DFT results

* tetragonal Nb₄Mo in I4/m, no. 87, +1% biaxial strain in the (001) plane: r²SCAN perpendicular strain ε⊥ along the (001) normal -0.998 %
* tetragonal YNbO₄, +1.6% biaxial strain in the (001) plane: r²SCAN perpendicular strain ε⊥ along the (001) normal -0.993 %
* chalcopyrite AgInS₂, -4.5% biaxial strain in the (001) plane: r²SCAN perpendicular strain ε⊥ along the (001) normal 6.674 %
* tetragonal ordered In₀.₂₅Ga₀.₅Al₀.₂₅P in P4̄m2, no. 115, +1% biaxial strain in the (001) plane: r²SCAN perpendicular strain ε⊥ along the (001) normal -0.957 %
* tetragonal ordered MgSe₀.₅Te₀.₅ in I4̄2d, no. 122, +1.2% biaxial strain in the (001) plane: r²SCAN perpendicular strain ε⊥ along the (001) normal -1.658 %
* beta-MoNi₄, -1.5% biaxial strain in the (001) plane: r²SCAN perpendicular strain ε⊥ along the (001) normal 1.901 %
* tetragonal VAu₄ in I4/mmm, no. 139, -1.5% biaxial strain in the (001) plane: r²SCAN perpendicular strain ε⊥ along the (001) normal 2.490 %
* tetragonal Ta₄AlW₅ in P4/mmm, no. 123, -0.5% biaxial strain in the (001) plane: r²SCAN perpendicular strain ε⊥ along the (001) normal 0.486 %
* Pb2Sn2Se2STe in Cm, +3% biaxial strain in the (001) plane: HSE06 perpendicular strain ε⊥ along the (001) normal -2.783 %
* tetragonal ordered Mg₀.₂₅Cd₀.₅Hg₀.₂₅Se in I4̄2m, no. 121, -2.4% biaxial strain in the (001) plane: HSE06 perpendicular strain ε⊥ along the (001) normal 3.220 %
* tetragonal Ni₂AuGa in P4/mmm, no. 123, -2.4% biaxial strain in the (001) plane: r²SCAN perpendicular strain ε⊥ along the (001) normal 3.079 %
* tetragonal ordered Mg₀.₇₅Zn₀.₂₅O in P4/nmm, no. 129, -2.25% biaxial strain in the (001) plane: r²SCAN perpendicular strain ε⊥ along the (001) normal 1.786 %
* WPtCd in P4/nmm, -3% biaxial strain in the (001) plane: r²SCAN perpendicular strain ε⊥ along the (001) normal 2.704 %
* scheelite-type ScVO₄ in I4₁/a, no. 88, -1.5% biaxial strain in the (001) plane: r²SCAN perpendicular strain ε⊥ along the (001) normal 1.489 %
* tetragonal WCo₃Al₂ in P4/mmm, no. 123, +1.5% biaxial strain in the (001) plane: r²SCAN perpendicular strain ε⊥ along the (001) normal -1.210 %
* tetragonal PbCdSn₂Sb₄ in I4̄, no. 82, -0.8% biaxial strain in the (001) plane: r²SCAN perpendicular strain ε⊥ along the (001) normal 1.249 %
* CsKRb2Li4Te4 in I4mm, -0.75% biaxial strain in the (001) plane: r²SCAN perpendicular strain ε⊥ along the (001) normal 0.714 %
* tetragonal Mg₅ZnO₆ in P4/mmm, no. 123, +3% biaxial strain in the (001) plane: r²SCAN perpendicular strain ε⊥ along the (001) normal -1.928 %
* tetragonal NiAu₃ in P4/mmm, no. 123, -1.5% biaxial strain in the (001) plane: r²SCAN perpendicular strain ε⊥ along the (001) normal 2.720 %
* tetragonal Mg₂AgAlSe₄ in I4̄2m, no. 121, +2.4% biaxial strain in the (001) plane: r²SCAN perpendicular strain ε⊥ along the (001) normal -3.631 %
* tetragonal ordered In₀.₈Ga₀.₂As₀.₈Sb₀.₂ in I4̄m2, no. 119, +0.75% biaxial strain in the (001) plane: r²SCAN perpendicular strain ε⊥ along the (001) normal -0.777 %
* Ga2AsSb in P-4m2, +1.5% biaxial strain in the (001) plane: r²SCAN perpendicular strain ε⊥ along the (001) normal -1.314 %
* Cs2MoF5 in P4/mmm, +0.75% biaxial strain in the (001) plane: HSE06 (remark: not the ground state) perpendicular strain ε⊥ along the (001) normal -0.130 %
* scheelite-type SrMoO₄ in I4₁/a, no. 88, +1.5% biaxial strain in the (001) plane: r²SCAN perpendicular strain ε⊥ along the (001) normal -1.238 %
* tetragonal Ba₃PtO₄ in I4/mmm, no. 139, -1% biaxial strain in the (001) plane: r²SCAN perpendicular strain ε⊥ along the (001) normal 0.566 %
* tetragonal ZrAgGa₂ in P4/mmm, no. 123, +3% biaxial strain in the (001) plane: r²SCAN perpendicular strain ε⊥ along the (001) normal -2.805 %
* stannite Cu2MnSnSe4 in I-42m, +1% biaxial strain in the (001) plane: r²SCAN perpendicular strain ε⊥ along the (001) normal -1.287 %
* tetragonal AgHg₂BSe₄ in I4̄, no. 82, +0.8% biaxial strain in the (001) plane: r²SCAN perpendicular strain ε⊥ along the (001) normal -1.107 %
* InGa2AlSb4 in P-42m, +2% biaxial strain in the (001) plane: HSE06 perpendicular strain ε⊥ along the (001) normal -1.828 %
* Sr2Ca2Ru4SiGe3 in I4mm, +2.4% biaxial strain in the (001) plane: r²SCAN perpendicular strain ε⊥ along the (001) normal -2.743 %
* tetragonal AgBiF₄ in I4₁/amd, no. 141, +1.6% biaxial strain in the (001) plane: HSE06 perpendicular strain ε⊥ along the (001) normal -1.273 %
* Zn2GaPN4 in I-4, +2% biaxial strain in the (001) plane: HSE06 perpendicular strain ε⊥ along the (001) normal -2.288 %